DFT results

PBEsol+DMFT predicts that 1T-Te2V (P-3m1, #164) has a largest screened d-shell local moment in the paramagnetic phase of 1.090 μB, a largest unscreened (instantaneous) d-shell local moment of 2.159 μB and a QP mass enhancement of 2.049.

HSE12s+SOC predicts that CuAl2Se3I (Cm) (at 8 GPa) has a calculated direct gap Eg,dir of 2.421 eV.

GFN1-xTB (tight binding) gives ScB4N5 (I-4m2) a mean atomic volume of 6.8 Å3/atom.

GGA-PBEsol gives AgF8LuSr2 (I4/mmm, #139) an εs of 8.7.